First-principles data

Q: What does rev-vdW-DF2//r2SCAN+rVV10 give for an inhibitor layer of isopropanol (bound by iPrOH → C3H7O* + ½ H2) on bare Mo(110) (1.54 nm² cell) (remark: r2SCAN+rVV10 missed its lab check on layers' densities and losses; the full layer's count is a toss-up)?
A: The reaction energy per additional molecule on increasing the coverage from 3.3 to 3.9 nm⁻² is -1.47 eV and the reaction energy per additional molecule on increasing the coverage from 3.9 to 4.6 nm⁻² is -0.58 eV.

Q: What does r2SCAN+rVV10 give for an inhibitor layer of imidazole (bound by imidazole → imidazole*) on OH-terminated amorphous Al$_2$O$_3$ (7.2 OH nm⁻²) (1.11 nm² supercell) (remark: this method missed its lab check on layers' densities and losses; one more molecule would fit; one patch of a glass that a learned potential made; the slab has a lower form)?
A: The reaction energy per additional molecule on increasing the coverage from 0.9 to 1.8 nm⁻² is -1.07 eV and the reaction energy per additional molecule on increasing the coverage from 1.8 to 2.7 nm⁻² is -0.68 eV.

Q: What does rev-vdW-DF2//r2SCAN+rVV10 give for an inhibitor layer of imidazole (bound by imidazole → C3H3N2* + ½ H2) on clean W(110) surface (1.48 nm² supercell) (remark: r2SCAN+rVV10 missed its lab check on layers' densities and losses)?
A: The reaction energy per additional molecule on increasing the coverage from 0 to 0.7 nm⁻² is -2.13 eV, the reaction energy per additional molecule on increasing the coverage from 0.7 to 1.3 nm⁻² is -2.10 eV, the reaction energy per additional molecule on increasing the coverage from 1.3 to 2 nm⁻² is -2.05 eV, the reaction energy per additional molecule on increasing the coverage from 2 to 2.7 nm⁻² is -2.06 eV, the reaction energy per additional molecule on increasing the coverage from 2.7 to 3.4 nm⁻² is -1.80 eV and the reaction energy per additional molecule on increasing the coverage from 3.4 to 4 nm⁻² is -1.66 eV.

Task: estimate the rev-vdW-DF2//r2SCAN+rVV10 result for an inhibitor layer of ethanol (bound by EtOH → C2H5O* + ½ H2) on clean TiN (100) facet (1.78 nm² supercell) (remark: r2SCAN+rVV10 missed its lab check on layers' densities and losses; its electronic state is in doubt).
Answer: reaction energy per additional molecule on increasing the coverage from 6.7 to 7.3 nm⁻² 0.00 eV

Task: estimate the r2SCAN+rVV10 on rev-vdW-DF2 geometries result for an ordered monolayer of the aminosilane C16H21NSi (O-H* + R-SiMe2(NMe2) → O-SiMe2R* + HNMe2, R = biphenyl-4-yl) on α-SiO$_2$(0001) (quartz) bearing 9.7 geminal Si-OH groups per nm² (remark: not checked against measurements; a small difference, which magnifies errors; at one density or more, includes a rearrangement of the surface).
Answer: energy change per molecule added on taking the packing density from 1.95 to 2.44 per nm² (negative if energy is released) -0.3 eV and energy change per molecule added on taking the packing density from 2.44 to 3.25 per nm² (negative if energy is released) 1.0 eV

Q: What does rev-vdW-DF2 give for an ordered monolayer of the thiol C12H23F3S (R-SH → RS* + ½ H2, R = 12,12,12-trifluorododecyl) on bare Ru(0001) (remark: not checked against measurements; a small difference, which magnifies errors)?
A: The energy change per molecule added on taking the packing density from 3.17 to 3.97 per nm² (negative if energy is released) is -2.7 eV and the energy change per molecule added on taking the packing density from 3.97 to 4.54 per nm² (negative if energy is released) is -3.2 eV.

Q: What does RPBE//r2SCAN+rVV10 give for an inhibitor layer of CF3COOH (bound by CF3COOH → C2O2F3* + ½ H2) on clean Cu(111) surface (1.48 nm² supercell) (remark: r2SCAN+rVV10 missed its lab check on layers' densities and losses)?
A: The reaction energy per additional molecule on increasing the coverage from 0 to 0.7 nm⁻² is 0.07 eV, the reaction energy per additional molecule on increasing the coverage from 0.7 to 1.3 nm⁻² is 0.22 eV, the reaction energy per additional molecule on increasing the coverage from 1.3 to 2 nm⁻² is 0.20 eV, the reaction energy per additional molecule on increasing the coverage from 2 to 2.7 nm⁻² is 0.40 eV, the reaction energy per additional molecule on increasing the coverage from 2.7 to 3.4 nm⁻² is 0.37 eV and the reaction energy per additional molecule on increasing the coverage from 3.4 to 4 nm⁻² is 0.13 eV.

Q: What does ωB97M-V//r2SCAN+rVV10 give for an inhibitor layer of (dimethylamino)trimethylsilane (bound by SiMe3(NMe2) + H* → SiC3H9* + C2H7N) on hydroxylated wurtzite ZnO(0001), with 5.6 bridging OH per nm² (1.44 nm² cell) (remark: r2SCAN+rVV10 missed its lab check on layers' densities and losses; this layer may not form)?
A: The reaction energy per additional molecule on increasing the coverage from 0 to 0.7 nm⁻² is -1.05 eV, the reaction energy per additional molecule on increasing the coverage from 0.7 to 1.4 nm⁻² is -1.11 eV, the reaction energy per additional molecule on increasing the coverage from 1.4 to 2.1 nm⁻² is -1.20 eV, the reaction energy per additional molecule on increasing the coverage from 2.1 to 2.8 nm⁻² is -1.29 eV and the reaction energy per additional molecule on increasing the coverage from 2.8 to 3.5 nm⁻² is 0.48 eV.

Q: What does BEEF-vdW on rev-vdW-DF2 geometries give for an ordered monolayer of the phosphonic acid C2H7O3P (R-PO(OH)2 → RPO3H* + H*, R = ethyl, H* on a surface anion) on bare monoclinic HfO2(-111) (remark: not checked against measurements; a small difference, which magnifies errors; at one density or more, a proton has passed between the heads, so the equation gives their average form; at one density or more, protons moved, so the layer isn't quite the equation's product)?
A: The energy change per molecule added on taking the packing density from 2.29 to 4.58 per nm² (negative if energy is released) is -1.4 eV.

Task: estimate the optB88-vdW//r2SCAN+rVV10 result for an inhibitor layer of acetylacetone (enol) (bound by Hacac + OH* → C5H7O2* + H2O) on Cu2O(100) with 5.6 bridging OH per nm² (a model of copper's native oxide) (1.43 nm² cell) (remark: r2SCAN+rVV10 missed its lab check on layers' densities and losses).
Answer: reaction energy per additional molecule on increasing the coverage from 0 to 0.7 nm⁻² -0.29 eV, reaction energy per additional molecule on increasing the coverage from 0.7 to 1.4 nm⁻² -0.35 eV, reaction energy per additional molecule on increasing the coverage from 1.4 to 2.1 nm⁻² -0.43 eV, reaction energy per additional molecule on increasing the coverage from 2.1 to 2.8 nm⁻² -0.53 eV and reaction energy per additional molecule on increasing the coverage from 2.8 to 3.5 nm⁻² 1.17 eV

Q: What does r2SCAN+rVV10 give for an inhibitor layer of butanethiol (bound by BuSH → C4H9S* + ½ H2) on clean Pt(111) surface (1.67 nm² supercell) (remark: this method missed its lab check on layers' densities and losses)?
A: The reaction energy per additional molecule on increasing the coverage from 4.2 to 4.8 nm⁻² is -0.76 eV, the reaction energy per additional molecule on increasing the coverage from 4.8 to 5.4 nm⁻² is -0.85 eV and the reaction energy per additional molecule on increasing the coverage from 5.4 to 6 nm⁻² is 0.07 eV.

Q: What does rev-vdW-DF2//r2SCAN+rVV10 give for an inhibitor layer of butylphosphonic acid (bound by BuPO3H2 → PC4H10O3* + H*) on OH-covered wurtzite CoO(0001) (5.7 bridging OH/nm²) as a model for the native oxide on Co (1.40 nm² supercell) (remark: r2SCAN+rVV10 missed its lab check on layers' densities and losses; some protons have moved; this method nearly closes the oxide's gap)?
A: The reaction energy per additional molecule on increasing the coverage from 0 to 0.7 nm⁻² is -2.78 eV, the reaction energy per additional molecule on increasing the coverage from 0.7 to 1.4 nm⁻² is -3.44 eV, the reaction energy per additional molecule on increasing the coverage from 1.4 to 2.1 nm⁻² is -3.04 eV, the reaction energy per additional molecule on increasing the coverage from 2.1 to 2.8 nm⁻² is -1.86 eV and the reaction energy per additional molecule on increasing the coverage from 2.8 to 3.6 nm⁻² is -1.11 eV.